Computed values

atomic oxygen on the Tc monolayer supported on Pt(111) at a strain of +2% was studied in PET-MAD (a learned potential), where its Ead of O at 1/4 ML coverage equals -4.99 eV, its E_ads(O) from 1/4 to 1/2 ML equals -4.55 eV, its differential adsorption energy of oxygen on going from 1/2 to 1 monolayer equals -3.84 eV and its vertical vibrational frequency of oxygen at a coverage of 1/4 monolayer equals 489 1/cm.

B substituting for Si in plane 5 (site 4, 4 Si neighbors) at the a-Ti0.50Si0.50/Si interface, sample 1 was studied in r2SCAN, where its dopant-induced volume change ΔV equals -12.0 Å3, its energy remaining after the dopant is removed equals 0.00054 eV and its magnitude of the volume change remaining once the dopant is removed equals 0.089 Å3.

a (11-23) grain boundary in Ru with O in hole 1 and C in hole 2 was studied in PET-MAD (a learned potential), where its average segregation energy per defect equals -1.42 eV, its grain boundary excess energy equals -0.0227 J/m² and its excess volume ΔV/A equals 0.532 Å.

the C-doped Cu Σ5(210) GB (interstitial site 1 + loose-site substitution) was studied in r²SCAN (on a learned potential's structure), where its specific resistance γR equals 1.104 fΩ m².